Simulation summary

Crystal; Symmetry; Case; Functional; Remark; Result
monoclinic CaIn2I4; C2/m; -; r²SCAN; -; formation energy -1.22 eV per atom
monoclinic SeOCl2; P2_1/m; at 2 GPa; BLYP+D3; -; calculated smallest direct gap 2.007 eV
orthorhombic NiVO4; Imma; +2.4% biaxial strain in the (001) plane; GAM; -; "density of states within about 0.4 eV of the Fermi level 0.507 states/eV per atom; spin polarisation near the Fermi level -11.42 %; largest spin moment on one atom 1.040 μB"
rhombohedral vanadium ditelluride (VTe2); R3m; -; LDA (VWN); -; calculated band gap 0.00 eV
ZrIrGa5; P4/mmm; -2% biaxial strain in the (001) plane; r²SCAN; -; "density of states within about 0.2 eV of the Fermi level 0.321 states/eV per atom; mean in-plane stress, positive in tension -4.152 GPa"
hexagonal LiICl2; P6_3/mmc; -; HSE06+BSE; -; binding energy of the lowest direct exciton 1.041 eV
trigonal InSiS3; P-31m; +2% uniaxial strain along [1-100]; LDA; -; calculated smallest direct gap 1.780 eV
tetragonal RhNi6Au; P4/mmm; -; GGA-PBEsol; -; formation energy 0.05 eV per atom
hexagonal HfAuZn4; P6/mmm; -; MACE-MPA-0 (machine-learned potential); without LO-TO splitting; highest zone-center phonon 205 cm⁻¹
tetragonal ZrMn2Pd9; P4/mmm; -1.2% uniaxial strain along [100]; PET-OMat-S (machine-learned potential); -; volume 15.5 Å³ per atom
MgTiN2; I-42d; -; HSE06; -; "calculated smallest direct gap 3.869 eV; hole mass (harmonic mean over directions) 1.933 m_e"
tetragonal MnFe2MgN; P4/mmm; +1% biaxial strain in the (001) plane; GGA-PBEsol; -; volume 10.9 Å³ per atom
rhombohedral Y4PdAu2Zn; R-3m; -1% uniaxial strain along [11-20]; r²SCAN; -; calculated band gap 0.00 eV
MgHg5Se6; R3; -; HSE06; -; calculated smallest direct gap 0.427 eV
LaSn; Cmcm; +1.5% shear strain between [100] and [010]; r2SCAN+SOC; -; "density of states within about 0.2 eV of the Fermi level 0.746 states/eV per atom; mean Fermi velocity 3.468 10⁵ m/s"
La6As3PSe2; C2/m; -; r2SCAN+SOC; -; density of states within about 0.4 eV of the Fermi level 0.316 states/eV per atom